Calculated properties

At the PBEsol ΔSCF on r²SCAN+rVV10 geometries level, a surface Ru atom (bonded to 9 Ru, and to Cl of the adsorbate; 1.2 Å below the adsorbate-free surface's top heavy atom; one of 4 alike) beside reacted SnCl4 (split into Cl3Sn (on O and Ru) and Cl (on Ru)) on Ru(0001)-p(2×2)-O (θ = 1/4, hcp sites) (coverage 0.99 × 10¹⁴ cm⁻²) (remark: its lab check passed, but had no case like this; other products may be lower) shows a Ru 3d5/2 core-level binding energy (CLBE, Fermi-level reference, aligned to one measured peak) of 279.74 eV and a Ru 3d5/2 binding energy shift relative to the substrate peak of -0.26 eV.